First-principles data

Crystal	Space group	System	Functional	Remark	Result
β-Ga2O3	C2/m	Li on Ga's site next to Ti on Ga's site, in its lowest form at each charge	hybrid DFT (HSE06)	the supercell may bias an open shell's anisotropy; not checked against measurements	rate of change of the formation energy with equibiaxial tensile strain in (001), charge +1, Fermi level at the top of the valence band -132 meV/%; first derivative of the defect formation energy with respect to tensile strain, [100] uniaxial stress, q = +1, Fermi level pinned at the top of the valence band -83 meV/%
alpha-Al2O3	-	substitutional rhenium impurity at the aluminum site, ground-state configuration in each charge state	DD-r²SCAN	the supercell may bias an open shell's anisotropy; not checked against measurements	biaxial strain coefficient of the formation energy, (001) plane, tensile strain positive, charge state q = 0 -239 meV/%; dE_f/dε for uniaxial stress ∥ [100] (ε > 0 in tension, q = 0, min. over orientations) -91 meV/%; rate of change of the formation energy with uniaxial-stress tensile strain along [100], q = 0, highest value over orientations -73 meV/%
rhombohedral perovskite LaAlO3	-	substitutional calcium impurity at the lanthanum site paired with a substitutional calcium impurity at the lanthanum site, ground-state configuration in each charge state	hybrid DFT (HSE06)	rough, as the host's stress is far from linear; the supercell may bias an open shell's anisotropy; not checked against measurements	rate of change of the formation energy with equibiaxial tensile strain in (001), charge +1, Fermi level at the top of the valence band 28 meV/%; dE_f/dε for uniaxial stress ∥ [100] (ε > 0 in tension, q = +1, E_F = E_VBM, min. over orientations) -45 meV/%; formation energy change per unit tensile strain under [100] uniaxial stress, highest value over orientations, q = +1, E_F at the valence band maximum 56 meV/%
low quartz (SiO2)	-	substitutional nitrogen impurity at the oxygen site paired with a substitutional tin impurity at the silicon site, ground-state configuration in each charge state	DD-r²SCAN	the supercell may bias an open shell's anisotropy; not checked against measurements	biaxial strain coefficient of the formation energy, (001) plane, tensile strain positive, charge state q = 0 -69 meV/%; dE_f/dε for uniaxial stress ∥ [100] (ε > 0 in tension, q = 0, min. over orientations) -60 meV/%; rate of change of the formation energy with uniaxial-stress tensile strain along [100], q = 0, highest value over orientations 8 meV/%
C-type Y2O3	-	substitutional calcium impurity at the yttrium site paired with a substitutional zirconium impurity at the yttrium site, ground-state configuration in each charge state	hybrid DFT (HSE06)	the supercell may bias an open shell's anisotropy; not checked against measurements	biaxial strain coefficient of the defect formation energy ((001) plane, tensile positive), lowest value over all orientations, charge state +1, Fermi energy at the valence-band edge 22 meV/%; max. slope of formation energy vs. (001) biaxial tensile strain across orientational variants of the defect, q = +1, E_F = VBM 48 meV/%; dE_f/dε for uniaxial stress ∥ [110] (ε > 0 in tension, q = +1, E_F = E_VBM, min. over orientations) -4 meV/%; formation energy change per unit tensile strain under [110] uniaxial stress, highest value over orientations, q = +1, E_F at the valence band maximum 42 meV/%
cassiterite (SnO2)	-	substitutional indium impurity at the tin site paired with a substitutional nitrogen impurity at the oxygen site, ground-state configuration in each charge state	hybrid DFT (HSE06)	the supercell may bias an open shell's anisotropy; not checked against measurements	rate of change of the formation energy with equibiaxial tensile strain in (001), charge +3, Fermi level at the top of the valence band -160 meV/%; dE_f/dε for uniaxial stress ∥ [100] (ε > 0 in tension, q = +3, E_F = E_VBM, min. over orientations) -53 meV/%; formation energy change per unit tensile strain under [100] uniaxial stress, highest value over orientations, q = +3, E_F at the valence band maximum -14 meV/%
HfSiO4	I41/amd	substitutional nitrogen impurity at the oxygen site paired with a substitutional yttrium impurity at the hafnium site, ground-state configuration in each charge state	DD-r²SCAN	the pair may not be bound; the supercell may bias an open shell's anisotropy; not checked against measurements	rate of change of the formation energy with equibiaxial tensile strain in (001), charge -1, Fermi level at the top of the valence band -243 meV/%; dE_f/dε for uniaxial stress ∥ [100] (ε > 0 in tension, q = -1, E_F = E_VBM, min. over orientations) -140 meV/%; formation energy change per unit tensile strain under [100] uniaxial stress, highest value over orientations, q = -1, E_F at the valence band maximum -90 meV/%